SiO2:N on Si(001), Si dangling bond (backed by three Si, a centre of the Pb family) near the interface, 1.0 Å into the Si from interface 1, total charge 0, reaction: Si• + H2 → Si-H + H; DFT-HSE06 (remark: one path at one site in one model; the released atom ends up bonded, not free; this method missed its lab check); forward barrier height: 0.30 eV; activation energy for the reverse reaction, E_a,r: 0.28 eV; reaction energy: 0.02 eV
Si dangling bond with two Si and one O back bonds near the interface of Si(001) with a HfO2/SiO2 stack, 0.5 Å into the Si from interface 4, the lower (001) face of Si against SiO2, total charge 0, reaction: Si-H + H2S → Si-SH + H2; DFT-HSE06 (remark: one path at one site in one model; not checked against measurements); forward barrier height: 1.67 eV
oxygen vacancy near the GeO2/Ge(001) interface, 0.6 Å into the amorphous GeO2 from interface 1, total charge +1, reaction: among the atoms of Ge-H-Ge, a step that breaks Ge-H and forms Ge-Ge and O-H; DFT-r2SCAN (remark: one path at one site in one model; a more direct path may be much lower; may include a change elsewhere in the stack; more than one step, with one saddle converged; not checked against measurements); forward barrier height: 1.29 eV
As dangling-bond centre with one As, one Ga and one In neighbour near the interface of Al2O3 and As-terminated In0.5Ga0.5As(001), 1.4 Å into the In0.5Ga0.5As from interface 2, the lower As-terminated (001) face of In0.5Ga0.5As against Al2O3, total charge 0, reaction: As• + NH3 → As-NH2 + H; LC-ωPBE (remark: one path at one site in one model; the bonds that change differ from those named; the released atom ends up bonded, not free; not checked against measurements); forward barrier height: 0.94 eV
oxygen vacancy near the Si4O5N2/Si(001) interface, 4.7 Å into the amorphous Si4O5N2 from interface 1, total charge 0, reaction: among the atoms of Si-Si + H2O, a step that breaks O-H and forms Si-H; RPBE (remark: one path at one site in one model; a more direct path may be much lower; may include a change elsewhere in the stack; not checked against measurements); forward barrier height: 0.31 eV; activation energy for the reverse reaction, E_a,r: 3.08 eV
V_O near the a-HfO2/a-InGaZn4O7 interface, 5.5 Å into the amorphous HfO2 from interface 2, total charge +1, reaction: H in the O vacancy → the vacancy + H on a nearby anion; HISS (remark: one path at one site in one model; may include a change elsewhere in the stack; not checked against measurements); forward barrier height: 2.78 eV
V_O near the a-SiO2/a-InGaZnO4 interface, 2.2 Å into the amorphous InGaZnO4 from interface 2, total charge +1, reaction: H in the O vacancy → the vacancy + H on a nearby anion; HISS (remark: one path at one site in one model; not checked against measurements); forward barrier height: 1.51 eV
Si dangling bond with two N and one O back bonds near the Si(001)/Si2N2O interface, 3.4 Å into the amorphous Si2N2O from interface 2, total charge 0, reaction: Si-H + NH3 → Si-NH2 + H2; HISS (remark: one path at one site in one model; the bonds that change differ from those named; not checked against measurements); forward barrier height: 2.66 eV; activation energy for the reverse reaction, E_a,r: 1.17 eV; reaction energy: 1.49 eV
a Si dangling bond (backed by three N) near the interface of Si3N4 on the polar faces of Al0.25Ga0.75N, 1.0 Å into the amorphous Si3N4 from interface 2, the N face, (000-1), of Al0.25Ga0.75N against Si3N4, total charge 0, reaction: among the atoms of Si• + HCl, a step that breaks N-Si and Si-H and forms N-H and Si-Cl; DFT-HSE06 (remark: one path at one site in one model; a more direct path may be much lower; the dangling bond's spin starts on another atom; not checked against measurements); forward barrier height: 1.10 eV
SiO2 on Si0.75Ge0.25(001) strained to the silicon lattice, Si dangling bond (backed by two Si and one Ge, a model of the Pb1 centre) near the interface, 1.0 Å into the Si0.75Ge0.25 from interface 1, total charge 0, reaction: Si• + HCl → Si-Cl + H; DFT-HSE06 (remark: one path at one site in one model; a route with other bond changes is lower; not checked against measurements); forward barrier height: 1.68 eV; activation energy for the reverse reaction, E_a,r: 0.39 eV
V_O near the a-HfO2/a-InGa3Zn2O8 interface, 1.0 Å into the amorphous HfO2 from interface 1, total charge 0, reaction: the O vacancy + H2 → 2 H on its cations; DFT-HSE06 (remark: one path at one site in one model; the H2 is bound to the site; an end point may not be fully relaxed; more than one step, with one saddle converged; the reactants have a lower arrangement; not checked against measurements); forward barrier height: 0.10 eV
vacant S site near the amorphous HfO2/monolayer WS2 interface, 1.5 Å into the monolayer WS2 from interface 1, total charge 0, reaction: the S vacancy + H2 → 2 H on its cations; HSE06+D3(BJ) (remark: one path at one site in one model; not checked against measurements); forward barrier height: 0.57 eV; activation energy for the reverse reaction, E_a,r: 1.26 eV; reaction energy: -0.69 eV
N dangling bond (backed by two Si) near the interface of Si3N4 on Si(001), 1.6 Å into the amorphous Si3N4 from interface 1, total charge 0, reaction: N-H + H′2 → N-H′ + HH′; RPBE (remark: one path at one site in one model; more than one step, with one saddle converged; not checked against measurements); forward barrier height: 2.09 eV; activation energy for the reverse reaction, E_a,r: 2.09 eV
V_O near the a-HfO2/a-In3GaZn2O8 interface, 1.2 Å into the amorphous In3GaZn2O8 from interface 1, total charge +1, reaction: H in the O vacancy → the vacancy + H on a nearby anion; HISS (remark: one path at one site in one model; not checked against measurements); forward barrier height: 1.08 eV
silicon dangling bond backed by one germanium, one oxygen and one silicon atom near the interface of HfO2/SiO2 on Si0.75Ge0.25(001) strained to the silicon lattice, 0.6 Å into the Si0.75Ge0.25 from interface 1, the upper (001) face of Si0.75Ge0.25 against SiO2, total charge 0, reaction: Si-H → bare Si + H on a nearby anion; DFT-HSE06 (remark: one path at one site in one model; this method missed its lab check); forward barrier height: 3.31 eV
interfacial Ge dangling bond (Si₂Ge back-bonds) at SiO2 on unstrained Si0.5Ge0.5(001), 1.4 Å into the Si0.5Ge0.5 from interface 1, total charge 0, reaction: Ge-H → bare Ge + H in a nearby bond; DFT-r2SCAN (remark: one path at one site in one model; the same calculation in HSE06 missed its lab check); forward barrier height: 2.14 eV; activation energy for the reverse reaction, E_a,r: 0.55 eV; reaction energy: 1.59 eV
an O vacancy near the interface of amorphous HfO2 on amorphous InGaZnO4, 1.1 Å into the amorphous HfO2 from interface 1, total charge +2, reaction: H in the O vacancy + H on a nearby anion → the vacancy + H2; HISS (remark: one path at one site in one model; the H2 is bound to the site; not checked against measurements); forward barrier height: 0.76 eV; activation energy for the reverse reaction, E_a,r: 0.08 eV; reaction energy: 0.68 eV
V_O near the a-Al2O3/bixbyite-In2O3(001) interface, 2.5 Å into the bixbyite In2O3 from interface 2, total charge +1, reaction: H in the O vacancy → the vacancy + H on a nearby anion; DFT-HSE06 (remark: one path at one site in one model; not checked against measurements); forward barrier height: 1.77 eV
near-interface N dangling bond back-bonded to three Ga for Si3N4 on polar GaN faces, 1.0 Å into the GaN from interface 2, the N face, (000-1), of GaN against Si3N4, total charge 0, reaction: among the atoms of N• + H2, a step that breaks N-Si and forms N-H and Si-N; RPBE (remark: one path at one site in one model; a more direct path may be much lower; not checked against measurements); forward barrier height: 0.97 eV
normal O site near the interface of an amorphous Al2O3 film on amorphous InGaZnO4, 6.4 Å into the amorphous InGaZnO4 from interface 1, total charge +1, reaction: among the atoms of O-H, a step that breaks In-O, Zn-O and O-H and forms Zn-O and O-H; DFT-r2SCAN (remark: one path at one site in one model; a more direct path may be much lower; not checked against measurements); forward barrier height: 0.72 eV; activation energy for the reverse reaction, E_a,r: 0.39 eV
O vacancy near the interface of monoclinic HfO2(001) on amorphous SiO2, 6.0 Å into the amorphous SiO2 from interface 1, total charge +1, reaction: Si-H-Si → Si-Si + H on a nearby anion; HISS (remark: one path at one site in one model; not checked against measurements); forward barrier height: 2.25 eV; activation energy for the reverse reaction, E_a,r: 1.55 eV; reaction energy: 0.71 eV
undercoordinated C atom substituting for Si in the topmost layer and bonded only to three C near the boundary between SiO2 and the polar faces of 4H-SiC (model 4), 0.9 Å into the 4H-SiC from interface 1, the Si face, (0001), of 4H-SiC against SiO2, total charge 0, reaction: C• + H2S → C-SH + H; HISS (remark: one path at one site in one model; the released atom ends up bonded, not free; not checked against measurements); forward barrier height: 1.05 eV; activation energy for the reverse reaction, E_a,r: 2.53 eV; reaction energy: -1.48 eV
•Si≡Si3 defect near the HfO2/Si(001) interface, 0.7 Å into the Si from interface 2, the lower (001) face of Si against HfO2, total charge 0, reaction: Si-H → bare Si + H in a nearby bond; HISS (remark: one path at one site in one model; the same calculation in HSE06 missed its lab check); forward barrier height: 2.10 eV
V_O near the a-Al2O3/a-SiO2 interface, 0.9 Å into the amorphous SiO2 from interface 1, total charge 0, reaction: Si-Si + H2 → Si-H + H-Si; RPBE (remark: one path at one site in one model; not checked against measurements); forward barrier height: 2.66 eV; activation energy for the reverse reaction, E_a,r: 1.66 eV; reaction energy: 1.00 eV